According to HSE, Co₂O₅P (space group C2/c) has a total magnetic moment per atom of 0.00 μB/atom.

At the r²SCAN level, HfPt6In (space group Fm-3m) shows a theoretical density of 18.90 g/cm³, an energy above the convex hull of competing phases of 40 meV per atom, a cohesive energy (E_coh) of 6.14 eV/atom and a N(EF) of 0.44 per eV per atom.

At the r²SCAN level, CaTiC (space group P4/nmm) shows a largest atom-resolved magnetic moment of 0.16 Bohr magnetons, a magnetic polarization J of 0.00 T, a magnitude of the spin polarisation of the Fermi-level density of states of 0.00 % and an energy change from FM to the most stable non-FM ordering of -31 meV per magnetic atom.

At the r²SCAN level, ZrCoPd2 (space group Fm-3m) shows a theoretical density of 9.42 g/cm³, an energy above the convex hull of competing phases of 297 meV per atom, a cohesive energy (E_coh) of 4.99 eV/atom and a N(EF) of 0.75 per eV per atom.